Calculated properties

Within harmonic transition-state theory on RPBE//rev-vdW-DF2, the surface step BH2OC(CH3)(CHC(CH3)(O))* → BHOC(CH3)(CHC(CH3)(O))* + H* on the Cu(111) surface is found to have a log10 of the backward rate constant in site⁻¹ s⁻¹ at 300 °C and unit coverages of 11.0 and a log10 of the reactive sticking coefficient at 300 °C of -19.3.
Within optB88-vdW//r²SCAN+rVV10, the reaction O-[C3H9Si]* + MoCl5 → O-MoCl4* + [C3H9Si]Cl at a full inhibitor layer of (dimethylamino)trimethylsilane (bound by SiMe3(NMe2) + H* → SiC3H9* + C2H7N; 2.0 per nm²), less one molecule per cell, on β-Si3N4(0001) surface with OH and NH densities of 6.0 and 6.0 nm⁻², respectively (surface cell area 1.50 nm²) (remark: not checked against measurements; an unconfirmed saddle; the slab has a lower form) is found to have a TS energy relative to separated reactants of 1.64 eV and an activation barrier relative to the adsorbed state of 3.10 eV.
the intermediate in the aqueous cleavage of the Si-O bond of Si(OH)3-OCH3 (a cluster model of deposited SiO2) by HF with H3O⁺ (3 further explicit waters, etchant at 1 mol/L, its parts already together, associative path; at this point: adduct) was studied in ωB97M-V/SMD//B3LYP-D4, where its Wiberg bond index of the Si–O bond to the leaving group equals 0.36, its IAO charge on the central Si atom equals 1.93 e, its IAO charge on the leaving O equals -0.57 e and its WBI(Si–F, new bond) equals 0.54.
Within HSE06 on r²SCAN geometries, an In atom (bonded to 6 O at 2.14 to 2.21 Å) in a-InZnO (In:Zn = 2:1) (melt-quench model no. 1, without defects) (remark: such values missed their lab check, which had only other elements; a learned potential made the glass) is found to have a C_Q(¹¹⁵In) of -87 MHz.
Within r²SCAN+rVV10, the reaction TiCl4 → TiCl3* + Cl* (dissociative adsorption) on bare Rh(111) (0.99 nm² cell) (remark: this method missed its lab check on barriers; r2SCAN+rVV10's magnetism here may be an artefact) is found to have an Ea from the adsorbed state of 0.19 eV, a transition state energy with respect to the isolated reactants of -2.77 eV, a reverse barrier height Eb,rev of 0.23 eV and an energetic span of the reaction path (largest rise from any state to a later one) of 0.19 eV.
Within r²SCAN+rVV10, pyridine adsorbed on Cu2O(100) slab with 5.6 bridge-bonded OH per nm² (native Cu oxide model) (surface cell area 1.43 nm²) is found to have a supercell dipole moment change due to adsorption, positive when the positive end points to the vacuum of 0.30 e Å, a ΔZPE for adsorption of 0.03 eV and an entropy of adsorption in the harmonic approximation at 250 °C and 1 bar of -154 J/(mol K).
An N atom (in C6H18N3Ti; bonded to 2 C and Ti, and to W of the surface; one of 2 alike) of the adsorbed product of the step Ti(NMe2)4 → Ti(NMe2)3* + NMe2* on clean W(110) surface (adsorbed at a surface density of 0.88 × 10¹⁴ per cm²) was studied in PBEsol ΔSCF on r²SCAN+rVV10 geometries (remark: its lab check passed, but had no case like this; the product may have lower forms), where its binding energy of the N 1s photoemission line (zero at the Fermi level, calibrated using one measured line) equals 398.61 eV.
the gas-phase ion-pair formation e⁻ + RuCpH(CO)2 → RuH(CO)2⁺ + Cp⁻ + e⁻ was studied in B2GP-PLYP-D3(BJ)//ωB97X-D3(BJ) (remark: not checked against measurements), where its 0 K thermochemical limit for the reaction equals 10.58 eV.
Within HSE06 on r²SCAN geometries, SiGe (space group F-43m) doped with 7.3×10²⁰ cm⁻³ Sb occupying 3.12% of the Si sublattice (neutral dopants arranged periodically in an ordered alloy, fixed undoped r2SCAN cell, without spin-orbit interaction) (remark: not checked against measurements) is found to have an EF − EC (rigid-band approximation, undoped host at the same electron concentration) of 0.242 eV and a D(EF) for rigid bands of the pure host at matched electron density of 4.8e+21 per eV per cm³.
The reaction Si-H + H2O → Si-OH + H2 of one molecule with one Si-H bond in hydrogenated amorphous silicon carbonitride (SiCN:H) with 21% H (modelled as Si46N32C26H28) (at one 1.46 Å bond picked as typical, with the attacked Si bonded to 1 H and 3 N, and the leaving H to 1 Si, at the transition state) was studied in r²SCAN+rVV10 (remark: the glass is a bond-switching model), where its Bader charge on the attacked Si atom equals 3.07 e, its Bader effective charge of the departing H atom equals -0.50 e, its Bader effective charge of the O atom originating from the molecule equals -1.33 e and its Bader charge q(H) of the transferred atom equals 0.39 e.
Within transition-state theory on ωB97M-V//r²SCAN+rVV10, the reaction O-H* + HfCl4 → O-HfCl3* + HCl at a full inhibitor layer of bis(dimethylamino)dimethylsilane (bound by SiMe2(NMe2)2 + H* → SiC4H12N* + C2H7N; 1.8 per nm²) on amorphous Al2O3 with 7.2 OH per nm² (1.11 nm² cell, gas at 10 Pa) (remark: not checked against measurements; a lower path may exist; from a constrained structure, not a true saddle; one patch of a glass that a learned potential made; the slab has a lower form; the top may be a constrained point on the way into the layer; with estimated vibrations) is found to have an Arrhenius activation energy for reaction from the adsorbed state (250 °C) of 1.44 eV, a log10 of the forward rate constant from the adsorbed state (s⁻¹) at 250 °C of 0.4 and a log10 of the reaction probability per impingement at T = 250 °C of -2.2.
Within LAK on r²SCAN geometries, an O atom (bonded to 3 Ga; 3.45 Å from the defect) at interstitial H (charge -1; as a hydroxyl; nearest metals Ga at 2.6 Å, Zn at 2.7 Å, Ga at 3.1 Å, Ga at 3.2 Å and Ga at 3.3 Å) in a-GaZnO (Ga:Zn = 5:1) (remark: such values missed their lab check; a learned potential made the glass; metals trap two of the electrons, and in HSE06 such forms are almost never as stable as charge +1; includes a lasting rearrangement of the glass) is found to have an oxygen-17 quadrupolar coupling C_Q of 5.11 MHz.
the gas-phase formation of Ga(SiH3)F2 and HF from GaF3 and SiH4 by silylation was studied in ωB97M-V//ωB97X-D3(BJ) (remark: not checked against measurements), where its enthalpy of activation at 298 K (singlet pathway, from separated reactants) equals 113.8 kJ mol⁻¹.
Within ωB97M-V/SMD//B3LYP-D4, the first transition state in the aqueous cleavage of the Ge-Cl bond of Ge(OH)3-Cl by HF (3 further explicit waters, etchant at 1 mol/L, associative path; at this point: Ge-F forms and H transfer) is found to have a Wiberg bond index of the Ge–Cl bond to the leaving group of 0.77, an IAO charge on the central Ge atom of 1.61 e, an IAO charge on the leaving Cl of -0.41 e and a bond order (Wiberg) of the nascent Ge–F bond of 0.18.
Within r²SCAN + Boltzmann transport with a constant mean free path, La3Ir2 (space group R-3) (at the r2SCAN equilibrium geometry) (remark: not checked against measurements; the structure isn't fully relaxed) is found to have a three-axis-averaged transverse orbital Δρ/ρ(0) at Bℓ = 100 T nm (ℓ the mean free path) of 5.9 %, a three-axis-averaged transverse orbital Δρ/ρ(0) at Bℓ = 1000 T nm (ℓ the mean free path) of 120 %, an ordinary (orbital) longitudinal magnetoresistance averaged over three axes at a field–mean-free-path product of 100 T nm of 3.8 % and an ordinary (orbital) longitudinal magnetoresistance averaged over three axes at a field–mean-free-path product of 1000 T nm of 65 %.
Within r²SCAN + spin-orbit coupling + Boltzmann transport with a constant mean free path, Rh2Ga9 (space group P21/c) (r2SCAN structure, axes b < a < c) (remark: the same calculation in r2SCAN missed its lab check) is found to have an ordinary ⟨RH⟩ (295 K, B → 0, orientation average) of 1.46 ×10⁻¹⁰ m³/C.
A complex of H at an interstitial site and F at an interstitial site (H_i–F_i) in InGaZnO4 (space group P2/m) (Ga and Zn ordered in rows, charge +1, spin 1/2, about C1 symmetry, nucleus: Ga with 5 O at 1.88 to 2.07 Å, 1.91 Å from the atom with the most spin) was studied in PBEsol on HSE06 geometries (remark: a lower, rearranged state exists), where its CQ(⁶⁹Ga) equals 11.2 MHz and its Voronoi atomic spin population ρ equals -0.007 electrons.
Within r²SCAN+rVV10, t-phase HfO2 (P42/nmc) with 6.25% La (cation-site basis) and 1.56% compensating O vacancies (O-site basis) (in-plane lattice fixed to the polar phase's (111) plane at -3% biaxial strain, most stable orientation of this phase, one Hf30La2O63 special quasirandom structure) (remark: the tetragonal cell is distorted, and is tetragonal only on average) is found to have a mean net Bader charge of La of 2.14 e, a mean net Bader charge of Hf of 2.73 e and a mean net Bader charge of O of -1.37 e.
An O atom (bonded to 1 In, 1 Ga and 1 Zn; 2.08 Å from the defect) at an O vacancy holding two H (charge +2; as one H on metal and a hydroxyl; the missing O was bonded to 2 In, 1 Ga and 1 Zn; nearest metals Ga at 1.8 Å, In at 2.2 Å, Zn at 2.5 Å, In at 2.5 Å and In at 3.6 Å) in amorphous In-Ga-Zn oxide (In:Ga:Zn = 2:3:1) was studied in LAK on r²SCAN geometries (remark: such values missed their lab check; a learned potential made the glass), where its oxygen-17 quadrupolar coupling C_Q equals 4.11 MHz.
Within PBEsol + Landauer transport, the Ti-on-Ni substitutional defect at a CsCl-type NiAl Σ5 (310)[001] symmetric tilt CSL boundary (number of solute atoms per unit GB area = 1.29 nm⁻²) (remark: the same calculation in r2SCAN missed its lab check on pure metals' clean boundaries; what a magnetic solute adds depends strongly on the functional; the functionals differ on the solute's moment; may not be converged; its magnetic state is unsure) is found to have an excess specific resistance relative to the clean boundary of 0.405 fΩ m², an ASR (area-specific resistance) of 0.961 fΩ m², a R̄ of 49.2 % and a conductance per area from the Landauer formula of 0.5116 ×10¹⁵ S/m².
Within one-shot HSE06 on r²SCAN+rVV10 orbitals and geometries, a free-standing (100) film of 8 cation layers cut from tetragonal (P42/nmc) HfO2 (indexed on a 3.6 × 3.6 × 5.2 Å cell, with 1 × (O replaced by 2 Cl) on each face per 37 Å² cell) (remark: not checked against measurements; it may have no barrier to the lower form; only metastable; the k-mesh can miss a band edge) is found to have an E_vac − E_VBM averaged over both surfaces of 8.94 eV, an EA (average of both surfaces) of 3.72 eV and a calculated VBM–CBM gap (counting any surface states) of 5.22 eV.
Within r2SCAN, the Σ33(554)[1-10] symmetric tilt GB in bcc Nb is found to have a largest interstitial void radius, measured to the nearest nucleus of 2.13 angstrom.
The reaction O-H* + Ru(acac)2(CO)2 → O-Ru(acac)(CO)2* + Hacac (Ru(acac)2(CO)2 = bis(acetylacetonato)dicarbonylruthenium) on a-SiO2 slab with 4.1 surface OH per nm² (1.45 nm² periodic slab, gas held at 10 Pa) was studied in transition-state theory on r²SCAN+rVV10 (remark: this method missed its lab check on sticking probabilities; an approximate top, which may be no true saddle; crowded by its periodic images; one patch of a glass that a learned potential made; the product can fall back, so it assumes a further step that takes 1 s; the saddle may be that of another motion; the slab has a lower form), where its common logarithm of the net per-site reaction rate in s⁻¹ at 150 °C, competition from other reactions ignored equals -6.8, its common logarithm of the net per-site reaction rate in s⁻¹ at 250 °C, competition from other reactions ignored equals -7.8, its common logarithm of the net per-site reaction rate in s⁻¹ at 350 °C, competition from other reactions ignored equals -6.3 and its common logarithm of the net per-site reaction rate in s⁻¹ at 450 °C, competition from other reactions ignored equals -5.2.
Within r²SCAN+rVV10, a full inhibitor layer of (dimethylamino)trimethylsilane (bound by SiMe3(NMe2) → SiC5H14N* + ½ H2) on bare Pt(111) (1.67 nm² cell, 1.8 molecules per nm²) is found to have a Φ of 3.60 eV.